Simulation summary

Task: estimate the HSE06 result for a neutral Ta monovacancy (site 1 of 2) in hexagonal Ta$_{3}$NiS$_{6}$ (P6$_{3}$22) (40-atom supercell, elemental reference states) (remark: doubtful: it includes the strain energy of another functional's geometry).
Answer: defect formation energy 4.79 eV

Q: What does PET-MAD-S 1.6 (machine-learned potential) give for neutral Sb on the Rh site (site 2 of 2) in orthorhombic Rh$_{2}$Sb (Pnma) (24-atom supercell, Rh-rich conditions)?
A: The defect formation energy is 4.05 eV.